First-principles data

Mn$_3$P$_5$Sr$_4$ (Amm2, no. 38) | PBE | net moment: 0.00 μB per atom